Simulation summary

Calculations on indium phosphide (+2.4% biaxial strain in the (110) plane, other dimensions held) with DFT-PBE yield an average nearest-neighbor distance of 2.607 Å, a min. In–1NN distance of 2.607 Å and a longest In–neighbour distance in the first coordination sphere of 2.626 Å.

With DFT-PBEsol, we obtain for Sn3SeTe2 (space group P-3m1) (on the lattice of Pb3SeTe2) an average nearest-neighbor distance of 3.142 Å and an average Sn-site bond length (6 nearest neighbors) of 3.166 Å.